{"compound": "SnGe₂Si₂", "space_group": "P1̄, #2", "system": "lead dopant on a tin site, site fraction 1/6", "method": "WC", "remark": "doubtful: it includes the strain energy of another functional's geometry", "substitution energy [eV]": 0.69}
{"compound": "chalcopyrite zinc germanium diarsenide", "system": "niobium dopant on a germanium site, site fraction 1/10", "method": "MACE-MPA-0 (machine-learned potential)", "substitution energy [eV]": 0.41}
{"compound": "Ti₈Al₃", "space_group": "C2/m, #12", "system": "zinc dopant on an aluminum site (next to 12 Ti), site fraction 1/9", "method": "r²SCAN+D3(BJ)-ATM", "substitution energy [eV]": 0.57}
{"compound": "Nb2Pd", "space_group": "Fmmm", "system": "Ti substituting for Nb, 1 in 18", "method": "DFT (PBEsol)", "substitution energy [eV]": -0.11}
{"compound": "L11 PtCu", "system": "lead dopant on a platinum site, site fraction 1/16", "method": "MS0", "remark": "doubtful: it includes the strain energy of another functional's geometry", "substitution energy [eV]": 1.67}
{"compound": "Fr2NaAlCl6", "space_group": "Fm-3m", "system": "Ca substituting for Na, 1 in 4", "method": "PET-MAD-S 1.6 (machine-learned potential)", "substitution energy [eV]": 0.24}
{"compound": "Rh₃AuZn₄", "space_group": "Pmmm, #47", "system": "cadmium dopant on a gold site, site fraction 1/4", "method": "OFR2", "remark": "doubtful: it includes the strain energy of another functional's geometry", "substitution energy [eV]": 0.49}
{"compound": "EuLaI₄", "space_group": "C2/c, #15", "system": "strontium dopant on a europium site, site fraction 1/4", "method": "HSE06 hybrid DFT", "remark": "doubtful: it includes the strain energy of another functional's geometry", "substitution energy [eV]": -0.11}
{"compound": "MnPd₆Ni", "space_group": "P4/mmm, #123", "system": "lithium dopant on a palladium site (next to 2 Mn, 2 Ni and 8 Pd), site fraction 1/24", "method": "DFT (PBEsol)", "substitution energy [eV]": -0.53}
{"compound": "Rb₂SrSn₂Se₄", "space_group": "C2/m, #12", "system": "iodine dopant on a selenium site (7-fold site), site fraction 1/12", "method": "DFT (PBEsol)", "substitution energy [eV]": 0.50}
{"compound": "BaSc₂Te₄", "space_group": "Cmcm, #63", "system": "zirconium dopant on a scandium site, site fraction 1/8", "method": "vdW-DF3-opt2", "remark": "doubtful: it includes the strain energy of another functional's geometry", "substitution energy [eV]": 1.04}
{"compound": "La₅Pt₂Sn", "space_group": "Fmmm, #69", "system": "potassium dopant on a lanthanum site (3-fold site), site fraction 1/20", "method": "r²SCAN+rVV10", "substitution energy [eV]": 1.48}